Computed values

1. rutile TiO2 codoped with 1 Sb_Ti and 1 N_O per 8 f.u., lowest arrangement found, stress-free, space group Imm2, the ideal rutile cell's axes a ≤ b: PBEsol (remark: the same calculation in r2SCAN+rVV10 missed its lab check; functionals disagree on how polar it is; the cell is polar, so this may be a frozen ferroelectric's response; undoped rutile TiO2 comes out much too soft) frequency of the a-polarised soft phonon 64 1/cm, soft-mode frequency along the b axis 64 1/cm, soft-mode frequency ω_s in the c direction 73 1/cm, a-axis soft-mode contribution normalized to the a-axis ionic dielectric constant 0.11, soft-mode share of the b-axis lattice permittivity 0.11, soft-mode share of the c-axis lattice permittivity 0.71
2. Ruddlesden-Popper Sr3Ti2O7 with 1 Hf for Ti in 2 formula units, stress-free, space group C2, the ideal Ruddlesden-Popper cell's axes a ≤ b: LDA (remark: the same calculation in r2SCAN+rVV10 missed its lab check; the cell is polar, so this may be a frozen ferroelectric's response; its symmetry isn't settled) frequency of the a-polarised soft phonon 76 1/cm, soft-mode frequency along the b axis 78 1/cm, soft-mode frequency ω_s in the c direction 219 1/cm, a-axis soft-mode contribution normalized to the a-axis ionic dielectric constant 0.14, soft-mode share of the b-axis lattice permittivity 0.18, soft-mode share of the c-axis lattice permittivity 0.26
3. anatase TiO2 with 1 Hf for Ti in 8 formula units, (101) film at 0% biaxial strain, space group P-42m, the ideal anatase cell's axes: r²SCAN+rVV10 (remark: this method missed its lab check; r2SCAN+rVV10 missed a lab check of how strain shifts anatase's soft mode) frequency of the a-polarised soft phonon 100 1/cm, soft-mode frequency along the b axis 100 1/cm, soft-mode frequency ω_s in the c direction 307 1/cm, a-axis soft-mode contribution normalized to the a-axis ionic dielectric constant 0.29, soft-mode share of the b-axis lattice permittivity 0.29, soft-mode share of the c-axis lattice permittivity 0.41
4. perovskite SrTiO3, (110) film at -3% biaxial strain, space group Imma, pseudocubic axes a ≤ b: LDA (remark: the same calculation in r2SCAN+rVV10 missed its lab check; functionals disagree on whether it's polar; r2SCAN+rVV10 missed a lab check of how strain shifts anatase's soft mode; omits the quantum motion that keeps real SrTiO3 non-polar) frequency of the a-polarised soft phonon 66 1/cm, soft-mode frequency along the b axis 66 1/cm, soft-mode frequency ω_s in the c direction 175 1/cm, a-axis soft-mode contribution normalized to the a-axis ionic dielectric constant 0.52, soft-mode share of the b-axis lattice permittivity 0.59, soft-mode share of the c-axis lattice permittivity 0.43
5. CaTiO3 perovskite (1 Ti_Ca + 1 Ca vacancy per 8 f.u.), lowest arrangement found, stress-free, space group Pmm2, pseudocubic axes a ≤ b ≤ c: r²SCAN+rVV10 (remark: this method missed its lab check; the cell is polar, so this may be a frozen ferroelectric's response) frequency of the a-polarised soft phonon 57 1/cm, soft-mode frequency along the b axis 84 1/cm, soft-mode frequency ω_s in the c direction 190 1/cm, a-axis soft-mode contribution normalized to the a-axis ionic dielectric constant 0.50, soft-mode share of the b-axis lattice permittivity 0.41, soft-mode share of the c-axis lattice permittivity 0.12
6. rutile TiO2, stress-free, space group P42/mnm, the ideal rutile cell's axes a ≤ b: r²SCAN+rVV10 (remark: this method missed its lab check; undoped rutile TiO2 comes out much too soft) frequency of the a-polarised soft phonon 110 1/cm, soft-mode frequency along the b axis 110 1/cm, soft-mode frequency ω_s in the c direction 106 1/cm, a-axis soft-mode contribution normalized to the a-axis ionic dielectric constant 0.99, soft-mode share of the b-axis lattice permittivity 0.99, soft-mode share of the c-axis lattice permittivity 1
7. (001)-oriented TiO2/HfO2 superlattice in the rutile structure, 1 and 3 cation planes in turn, stress-free, space group Cmmm, the ideal rutile cell's axes a ≤ b: LDA (remark: the same calculation in r2SCAN+rVV10 missed its lab check; undoped rutile TiO2 comes out much too soft) frequency of the a-polarised soft phonon 174 1/cm, soft-mode frequency along the b axis 174 1/cm, soft-mode frequency ω_s in the c direction 87 1/cm, a-axis soft-mode contribution normalized to the a-axis ionic dielectric constant 0.39, soft-mode share of the b-axis lattice permittivity 0.39, soft-mode share of the c-axis lattice permittivity 0.24
8. (110)-oriented TiO2/ZrO2 superlattice in the rutile structure, 1 and 3 cation planes in turn, stress-free, space group Pm, the ideal rutile cell's axes a ≤ b: r²SCAN+rVV10 (remark: this method missed its lab check; the cell is polar, so this may be a frozen ferroelectric's response; undoped rutile TiO2 comes out much too soft) frequency of the a-polarised soft phonon 179 1/cm, soft-mode frequency along the b axis 179 1/cm, soft-mode frequency ω_s in the c direction 266 1/cm, a-axis soft-mode contribution normalized to the a-axis ionic dielectric constant 0.20, soft-mode share of the b-axis lattice permittivity 0.20, soft-mode share of the c-axis lattice permittivity 0.16
9. (Al, Ta) co-doped rutile TiO2 with 1 Al and 1 Ta on Ti sites in 16 formula units, lowest arrangement found, stress-free, space group Fmmm, the ideal rutile cell's axes a ≤ b: PBEsol (remark: the same calculation in r2SCAN+rVV10 missed its lab check; undoped rutile TiO2 comes out much too soft) frequency of the a-polarised soft phonon 49 1/cm, soft-mode frequency along the b axis 49 1/cm, soft-mode frequency ω_s in the c direction 52 1/cm, a-axis soft-mode contribution normalized to the a-axis ionic dielectric constant 0.20, soft-mode share of the b-axis lattice permittivity 0.20, soft-mode share of the c-axis lattice permittivity 0.53
10. La-substituted anatase TiO2 with 2 La on the Ti sublattice and 1 vacancy on the O sublattice per 8 f.u., lowest arrangement found, stress-free, space group P1, the ideal anatase cell's axes a ≤ b: PBEsol (remark: the same calculation in r2SCAN+rVV10 missed its lab check; the anatase cell is probably only metastable; the anatase cell is partly reconstructed) frequency of the a-polarised soft phonon 153 1/cm, soft-mode frequency along the b axis 57 1/cm, soft-mode frequency ω_s in the c direction 131 1/cm, a-axis soft-mode contribution normalized to the a-axis ionic dielectric constant 0.11, soft-mode share of the b-axis lattice permittivity 0.16, soft-mode share of the c-axis lattice permittivity 0.12
11. BaSnO3 (perovskite), (111) film at +2% biaxial strain, space group R-3c, pseudocubic axes a ≤ b ≤ c: LDA (remark: the same calculation in r2SCAN+rVV10 missed its lab check; functionals give different space groups; r2SCAN+rVV10 missed a lab check of how strain shifts anatase's soft mode) frequency of the a-polarised soft phonon 120 1/cm, soft-mode frequency along the b axis 120 1/cm, soft-mode frequency ω_s in the c direction 120 1/cm, a-axis soft-mode contribution normalized to the a-axis ionic dielectric constant 0.20, soft-mode share of the b-axis lattice permittivity 0.20, soft-mode share of the c-axis lattice permittivity 0.26
12. Ruddlesden-Popper-type Ba3Zr2O7, (001) film at 0% biaxial strain, space group Cmcm, the ideal Ruddlesden-Popper cell's axes a ≤ b: LDA (remark: the same calculation in r2SCAN+rVV10 missed its lab check; functionals give different space groups; r2SCAN+rVV10 missed a lab check of how strain shifts anatase's soft mode) frequency of the a-polarised soft phonon 97 1/cm, soft-mode frequency along the b axis 97 1/cm, soft-mode frequency ω_s in the c direction 146 1/cm, a-axis soft-mode contribution normalized to the a-axis ionic dielectric constant 0.39, soft-mode share of the b-axis lattice permittivity 0.39, soft-mode share of the c-axis lattice permittivity 0.39
13. rutile TiO2 with 1 In for Ti and 1 Cl for O in 8 formula units, lowest arrangement found, stress-free, space group Cm, the ideal rutile cell's axes a ≤ b: LDA (remark: the same calculation in r2SCAN+rVV10 missed its lab check; the cell is polar, so this may be a frozen ferroelectric's response; undoped rutile TiO2 comes out much too soft) frequency of the a-polarised soft phonon 37 1/cm, soft-mode frequency along the b axis 37 1/cm, soft-mode frequency ω_s in the c direction 138 1/cm, a-axis soft-mode contribution normalized to the a-axis ionic dielectric constant 0.49, soft-mode share of the b-axis lattice permittivity 0.41, soft-mode share of the c-axis lattice permittivity 0.21
14. (100)-oriented TiO2/SnO2 superlattice in the rutile structure, 1 and 1 cation planes in turn, stress-free, space group Cmm2, the ideal rutile cell's axes: LDA (remark: the same calculation in r2SCAN+rVV10 missed its lab check; the cell is polar, so this may be a frozen ferroelectric's response; undoped rutile TiO2 comes out much too soft) frequency of the a-polarised soft phonon 237 1/cm, soft-mode frequency along the b axis 237 1/cm, soft-mode frequency ω_s in the c direction 108 1/cm, a-axis soft-mode contribution normalized to the a-axis ionic dielectric constant 0.32, soft-mode share of the b-axis lattice permittivity 0.32, soft-mode share of the c-axis lattice permittivity 0.71
15. Lu-substituted anatase TiO2 with 2 Lu on the Ti sublattice and 1 vacancy on the O sublattice per 12 f.u., lowest arrangement found, stress-free, space group P1, the ideal anatase cell's axes a ≤ b: PBEsol (remark: the same calculation in r2SCAN+rVV10 missed its lab check) frequency of the a-polarised soft phonon 101 1/cm, soft-mode frequency along the b axis 129 1/cm, soft-mode frequency ω_s in the c direction 364 1/cm, a-axis soft-mode contribution normalized to the a-axis ionic dielectric constant 0.15, soft-mode share of the b-axis lattice permittivity 0.16, soft-mode share of the c-axis lattice permittivity 0.14
16. (110)-oriented TiO2/SiO2 superlattice in the rutile structure, 2 and 1 cation planes in turn, stress-free, space group Cmmm, the ideal rutile cell's axes a ≤ b: LDA (remark: the same calculation in r2SCAN+rVV10 missed its lab check; functionals give different space groups; undoped rutile TiO2 comes out much too soft) frequency of the a-polarised soft phonon 179 1/cm, soft-mode frequency along the b axis 179 1/cm, soft-mode frequency ω_s in the c direction 72 1/cm, a-axis soft-mode contribution normalized to the a-axis ionic dielectric constant 0.43, soft-mode share of the b-axis lattice permittivity 0.43, soft-mode share of the c-axis lattice permittivity 0.77
17. perovskite-phase SrTiO3 with Ba occupying 4 of the Sr sites in 8 formula units, one quasi-random cell, (001) film clamped to the lattice of SrMoO3, space group Cc, pseudocubic axes a ≤ b: PBEsol (remark: the same calculation in r2SCAN+rVV10 missed its lab check; for one orientation of the dopants; the cell is polar, so this may be a frozen ferroelectric's response; r2SCAN+rVV10 missed a lab check of how strain shifts anatase's soft mode; omits the quantum motion that keeps real SrTiO3 non-polar) frequency of the a-polarised soft phonon 139 1/cm, soft-mode frequency along the b axis 139 1/cm, soft-mode frequency ω_s in the c direction 86 1/cm, a-axis soft-mode contribution normalized to the a-axis ionic dielectric constant 0.27, soft-mode share of the b-axis lattice permittivity 0.27, soft-mode share of the c-axis lattice permittivity 0.51
18. perovskite SrTiO3 with 1 N for O and 1 F for O in 8 formula units, lowest arrangement found, stress-free, space group P1, pseudocubic axes a ≤ b ≤ c: r²SCAN+rVV10 (remark: this method missed its lab check; functionals disagree on how polar it is; the cell is polar, so this may be a frozen ferroelectric's response; its symmetry isn't settled; omits the quantum motion that keeps real SrTiO3 non-polar) frequency of the a-polarised soft phonon 13 1/cm, soft-mode frequency along the b axis 13 1/cm, soft-mode frequency ω_s in the c direction 29 1/cm, a-axis soft-mode contribution normalized to the a-axis ionic dielectric constant 0.44, soft-mode share of the b-axis lattice permittivity 0.40, soft-mode share of the c-axis lattice permittivity 0.11
19. perovskite SrTiO3 with 4 Ca for Sr in 8 formula units, one quasi-random cell, (001) film at -1% biaxial strain, space group Pm, pseudocubic axes a ≤ b: r²SCAN+rVV10 (remark: this method missed its lab check; the perovskite cell's tilts and polarity may come from its cation order; for one orientation of the dopants; the cell is polar, so this may be a frozen ferroelectric's response; r2SCAN+rVV10 missed a lab check of how strain shifts anatase's soft mode; omits the quantum motion that keeps real SrTiO3 non-polar) frequency of the a-polarised soft phonon 96 1/cm, soft-mode frequency along the b axis 43 1/cm, soft-mode frequency ω_s in the c direction 113 1/cm, a-axis soft-mode contribution normalized to the a-axis ionic dielectric constant 0.35, soft-mode share of the b-axis lattice permittivity 0.24, soft-mode share of the c-axis lattice permittivity 0.24
20. SrZrO3 (perovskite), (001) film at 0% biaxial strain, space group Pnma, pseudocubic axes a ≤ b: r²SCAN+rVV10 (remark: this method missed its lab check; r2SCAN+rVV10 missed a lab check of how strain shifts anatase's soft mode) frequency of the a-polarised soft phonon 146 1/cm, soft-mode frequency along the b axis 116 1/cm, soft-mode frequency ω_s in the c direction 146 1/cm, a-axis soft-mode contribution normalized to the a-axis ionic dielectric constant 0.13, soft-mode share of the b-axis lattice permittivity 0.28, soft-mode share of the c-axis lattice permittivity 0.16
21. (La, Sc) co-doped Ruddlesden-Popper Sr2TiO4 (1 La on Sr sites and 1 Sc on Ti sites per 4 formula units), lowest arrangement found, stress-free, space group P1, the ideal Ruddlesden-Popper cell's axes a ≤ b: LDA (remark: the same calculation in r2SCAN+rVV10 missed its lab check; the cell is polar, so this may be a frozen ferroelectric's response) frequency of the a-polarised soft phonon 137 1/cm, soft-mode frequency along the b axis 70 1/cm, soft-mode frequency ω_s in the c direction 218 1/cm, a-axis soft-mode contribution normalized to the a-axis ionic dielectric constant 0.43, soft-mode share of the b-axis lattice permittivity 0.12, soft-mode share of the c-axis lattice permittivity 0.13
22. perovskite SrTiO3 with 1 La for Sr and 1 Al for Ti in 4 formula units, lowest arrangement found, (001) film at +2% biaxial strain, space group P1, pseudocubic axes a ≤ b: PBEsol (remark: the same calculation in r2SCAN+rVV10 missed its lab check; functionals disagree on how polar it is; for one orientation of the dopants; the cell is polar, so this may be a frozen ferroelectric's response; r2SCAN+rVV10 missed a lab check of how strain shifts anatase's soft mode; omits the quantum motion that keeps real SrTiO3 non-polar) frequency of the a-polarised soft phonon 88 1/cm, soft-mode frequency along the b axis 43 1/cm, soft-mode frequency ω_s in the c direction 132 1/cm, a-axis soft-mode contribution normalized to the a-axis ionic dielectric constant 0.18, soft-mode share of the b-axis lattice permittivity 0.27, soft-mode share of the c-axis lattice permittivity 0.12
23. (Y, Al) co-substituted perovskite CaTiO3 (6 Y on Ca sites and 6 Al on Ti sites per 8 formula units), one quasi-random cell, stress-free, space group Pm, pseudocubic axes a ≤ b ≤ c: LDA (remark: the same calculation in r2SCAN+rVV10 missed its lab check; the perovskite cell's tilts and polarity may come from its cation order) frequency of the a-polarised soft phonon 211 1/cm, soft-mode frequency along the b axis 230 1/cm, soft-mode frequency ω_s in the c direction 244 1/cm, a-axis soft-mode contribution normalized to the a-axis ionic dielectric constant 0.23, soft-mode share of the b-axis lattice permittivity 0.15, soft-mode share of the c-axis lattice permittivity 0.11
24. B/Ta co-substituted anatase TiO2 with 1 B and 1 Ta on the Ti sublattice per 8 f.u., lowest arrangement found, stress-free, space group P1, the ideal anatase cell's axes a ≤ b: r²SCAN+rVV10 (remark: this method missed its lab check; the cell is polar, so this may be a frozen ferroelectric's response) frequency of the a-polarised soft phonon 127 1/cm, soft-mode frequency along the b axis 259 1/cm, soft-mode frequency ω_s in the c direction 282 1/cm, a-axis soft-mode contribution normalized to the a-axis ionic dielectric constant 0.14, soft-mode share of the b-axis lattice permittivity 0.20, soft-mode share of the c-axis lattice permittivity 0.16
25. Be-substituted rocksalt MgO (2 Be_Mg per 16-f.u. cell), one quasi-random cell, (111) film clamped to the lattice of VN, space group P1, pseudocubic axes a ≤ b ≤ c: LDA (remark: the same calculation in r2SCAN+rVV10 missed its lab check; r2SCAN+rVV10 missed a lab check of how strain shifts anatase's soft mode) frequency of the a-polarised soft phonon 393 1/cm, soft-mode frequency along the b axis 498 1/cm, soft-mode frequency ω_s in the c direction 492 1/cm, a-axis soft-mode contribution normalized to the a-axis ionic dielectric constant 0.15, soft-mode share of the b-axis lattice permittivity 0.16, soft-mode share of the c-axis lattice permittivity 0.11
26. anatase TiO2 with 1 Al for Ti and 1 interstitial Li in 16 formula units, lowest arrangement found, stress-free, space group C2, the ideal anatase cell's axes a ≤ b: PBEsol (remark: the same calculation in r2SCAN+rVV10 missed its lab check) frequency of the a-polarised soft phonon 200 1/cm, soft-mode frequency along the b axis 200 1/cm, soft-mode frequency ω_s in the c direction 310 1/cm, a-axis soft-mode contribution normalized to the a-axis ionic dielectric constant 0.11, soft-mode share of the b-axis lattice permittivity 0.11, soft-mode share of the c-axis lattice permittivity 0.11
27. perovskite-phase CaTiO3 with 2 scandium substituted for titanium and 1 oxygen vacancy for every 8 formula units, lowest arrangement found, stress-free, space group P1, pseudocubic axes a ≤ b ≤ c: r²SCAN+rVV10 (remark: this method missed its lab check; the cell is polar, so this may be a frozen ferroelectric's response) frequency of the a-polarised soft phonon 90 1/cm, soft-mode frequency along the b axis 132 1/cm, soft-mode frequency ω_s in the c direction 118 1/cm, a-axis soft-mode contribution normalized to the a-axis ionic dielectric constant 0.13, soft-mode share of the b-axis lattice permittivity 0.22, soft-mode share of the c-axis lattice permittivity 0.08
28. oxygen-deficient Gd-doped rutile TiO2 (2 Ti-site Gd and 1 O vacancy in 16 f.u.), lowest arrangement found, stress-free, space group P1, the ideal rutile cell's axes a ≤ b: r²SCAN+rVV10 (remark: this method missed its lab check; the rutile cell is partly reconstructed; the rutile cell can't hold a distortion that may lower it; the cell is polar, so this may be a frozen ferroelectric's response; undoped rutile TiO2 comes out much too soft) frequency of the a-polarised soft phonon 40 1/cm, soft-mode frequency along the b axis 40 1/cm, soft-mode frequency ω_s in the c direction 58 1/cm, a-axis soft-mode contribution normalized to the a-axis ionic dielectric constant 0.12, soft-mode share of the b-axis lattice permittivity 0.14, soft-mode share of the c-axis lattice permittivity 0.22
29. rutile TiO2 with 1 Al for Ti and 1 interstitial H in 8 formula units, lowest arrangement found, (001) film at +2% biaxial strain, space group P1, the ideal rutile cell's axes a ≤ b: LDA (remark: the same calculation in r2SCAN+rVV10 missed its lab check; r2SCAN+rVV10 missed a lab check of how strain shifts anatase's soft mode; undoped rutile TiO2 comes out much too soft) frequency of the a-polarised soft phonon 119 1/cm, soft-mode frequency along the b axis 102 1/cm, soft-mode frequency ω_s in the c direction 102 1/cm, a-axis soft-mode contribution normalized to the a-axis ionic dielectric constant 0.12, soft-mode share of the b-axis lattice permittivity 0.19, soft-mode share of the c-axis lattice permittivity 0.13
30. (La, Al) co-substituted perovskite SrTiO3 (1 La on Sr sites and 1 Al on Ti sites per 4 formula units), lowest arrangement found, (001) film clamped to the lattice of SrVO3, space group P2, pseudocubic axes a ≤ b: PBEsol (remark: the same calculation in r2SCAN+rVV10 missed its lab check; for one orientation of the dopants; r2SCAN+rVV10 missed a lab check of how strain shifts anatase's soft mode; omits the quantum motion that keeps real SrTiO3 non-polar) frequency of the a-polarised soft phonon 95 1/cm, soft-mode frequency along the b axis 51 1/cm, soft-mode frequency ω_s in the c direction 142 1/cm, a-axis soft-mode contribution normalized to the a-axis ionic dielectric constant 0.13, soft-mode share of the b-axis lattice permittivity 0.22, soft-mode share of the c-axis lattice permittivity 0.58
31. rutile TiO2:Be (1 Be_Ti + 1 Be_i per 8 f.u.), lowest arrangement found, stress-free, space group P1, the ideal rutile cell's axes a ≤ b: LDA (remark: the same calculation in r2SCAN+rVV10 missed its lab check; the rutile cell is partly reconstructed; the cell is polar, so this may be a frozen ferroelectric's response; undoped rutile TiO2 comes out much too soft) frequency of the a-polarised soft phonon 37 1/cm, soft-mode frequency along the b axis 37 1/cm, soft-mode frequency ω_s in the c direction 231 1/cm, a-axis soft-mode contribution normalized to the a-axis ionic dielectric constant 0.55, soft-mode share of the b-axis lattice permittivity 0.37, soft-mode share of the c-axis lattice permittivity 0.23
32. anatase cell of 8 TiO2 units with yttrium replacing 2 of the titanium atoms and 2 Li in the interstices, lowest arrangement found, stress-free, space group P-1, the ideal anatase cell's axes a ≤ b: PBEsol (remark: the same calculation in r2SCAN+rVV10 missed its lab check; the anatase cell is partly reconstructed) frequency of the a-polarised soft phonon 160 1/cm, soft-mode frequency along the b axis 181 1/cm, soft-mode frequency ω_s in the c direction 265 1/cm, a-axis soft-mode contribution normalized to the a-axis ionic dielectric constant 0.17, soft-mode share of the b-axis lattice permittivity 0.12, soft-mode share of the c-axis lattice permittivity 0.16